First-principles data

[RPBE on r2SCAN+rVV10 geometries] a shorted capacitor of polar (Pca21) Hf0.5Zr0.5O2 (001) between Ti-ended TiN(111) electrodes, 8 cation planes thick, ordered alloy, rock-salt TiN strained to fit the film, abrupt single-domain model, polarization counted from cubic fluorite, with Ru in place of the metal of the electrode's first plane at its top interface, polarized toward the top interface (remark: not checked against measurements; the reference film became distorted at an interface): shift of the top interface's electron barrier from the unmodified interface's = 2.14 eV
[r2SCAN+rVV10] shorted metal-ferroelectric-metal structure of Pca2_1 Hf0.5Zr0.5O2(001) with W(110) as top and bottom electrodes, 8 cation planes thick, ordered alloy, bcc W strained to the oxide's in-plane lattice, abrupt single-domain model, P relative to fluorite (cubic), top W electrode with its interface plane replaced by Ru, P away from the top interface (remark: not checked against measurements): shift of the top interface's electron barrier from the unmodified interface's = 0.40 eV